First-principles data

When WRe2C (space group P-6m2) is calculated with r2SCAN meta-GGA, the net magnetization is 0.0 Bohr magnetons per atom. We ran HSE06 hybrid DFT on Rb3As4OBr2Cl4F7 (space group P1) and found that its net magnetization is 0.0 Bohr magnetons per atom. We ran r2SCAN meta-GGA on Zn2CoO3 (space group Imm2) and found that its net magnetization is 0.0 Bohr magnetons per atom. When CsBa3 (space group Fm-3m) is calculated with r2SCAN+rVV10 (remark: the magnetic order is undecided), the net magnetization is 0.0 Bohr magnetons per atom. When TaNb2Ga (space group P4_2/mmc) is calculated with r2SCAN meta-GGA, the net magnetization is 0.0 Bohr magnetons per atom. When monoclinic V6C5 (space group C2/m) is calculated with r2SCAN meta-GGA, the net magnetization is 0.0 Bohr magnetons per atom. We ran r2SCAN meta-GGA on Ag2Cd2GaAsTe6 (space group Cm) and found that its net magnetization is 0.0 Bohr magnetons per atom. When rock-salt TmSb is calculated with r2SCAN+rVV10 (remark: 4f moments left out), the net magnetization is 0.0 Bohr magnetons per atom. We ran r2SCAN meta-GGA on Co2Ni3As2 (space group Ibam) and found that its net magnetization is 0.0 Bohr magnetons per atom. When LaSi2 (space group P6/mmm) is calculated with r2SCAN meta-GGA, the net magnetization is 0.0 Bohr magnetons per atom. We ran GGA-PBEsol on Mg3GaN (space group Pm-3m) and found that its net magnetization is 0.0 Bohr magnetons per atom. When K2Ge2TaNbO10 (space group P-1) is calculated with r2SCAN meta-GGA, the net magnetization is 0.0 Bohr magnetons per atom. When AgCuO (space group Cmme) is calculated with r2SCAN+U, the net magnetization is 0.0 Bohr magnetons per atom. We ran r2SCAN meta-GGA on ZrBe2C2 (space group P-3m1) and found that its net magnetization is 0.0 Bohr magnetons per atom. We ran r2SCAN+rVV10 on La2S3 (space group Pnma) and found that its net magnetization is 0.0 Bohr magnetons per atom. When Hf2Ti4Os5Hg (space group P4/mmm) is calculated with GGA-PBEsol, the net magnetization is 0.0 Bohr magnetons per atom. When Be3Al2Si6O18 (space group P6/mcc) is calculated with r2SCAN meta-GGA, the net magnetization is 0.0 Bohr magnetons per atom. When NaPbLaTe3 (space group Imm2) is calculated with r2SCAN+rVV10, the net magnetization is 0.0 Bohr magnetons per atom. When Ca4ZnSi7 (space group C2) is calculated with r2SCAN meta-GGA, the net magnetization is 0.0 Bohr magnetons per atom. We ran r2SCAN meta-GGA on HfVSi (space group P4/nmm) and found that its net magnetization is 0.0 Bohr magnetons per atom. When NaBa4Sc2B8O18ICl2 (space group P4_2nm) is calculated with r2SCAN meta-GGA, the net magnetization is 0.0 Bohr magnetons per atom. We ran r2SCAN meta-GGA on FeSe2 (space group Pa-3) and found that its net magnetization is 0.0 Bohr magnetons per atom. We ran r2SCAN+rVV10 on ScZr3Te4 (space group P-3m1) (remark: the magnetic order is undecided) and found that its net magnetization is 0.0 Bohr magnetons per atom. When KSbS2 (space group Cc) is calculated with r2SCAN+rVV10, the net magnetization is 0.0 Bohr magnetons per atom. We ran r2SCAN meta-GGA on LiNi2P2 (space group I4/mmm) and found that its net magnetization is 0.0 Bohr magnetons per atom. When RhIrSb2Se2 (space group P2_1) is calculated with r2SCAN meta-GGA, the net magnetization is 0.0 Bohr magnetons per atom. When ZnGaAl2 (space group R-3m) is calculated with r2SCAN+rVV10, the net magnetization is 0.0 Bohr magnetons per atom. When CuBe6AlSe8 (space group F-43m) is calculated with HSE06 hybrid DFT, the net magnetization is 0.0 Bohr magnetons per atom. We ran r2SCAN meta-GGA on V2ReH (space group I-4m2) and found that its net magnetization is 0.0 Bohr magnetons per atom. When TiW2Tc (space group F-43m) is calculated with r2SCAN meta-GGA, the net magnetization is 0.0 Bohr magnetons per atom. When Cs2TlCdGaSe4 (space group P212121) is calculated with HSE06 hybrid DFT, the net magnetization is 0.0 Bohr magnetons per atom. We ran r2SCAN meta-GGA on Rh3IrP4Te4 (space group R3) and found that its net magnetization is 0.0 Bohr magnetons per atom.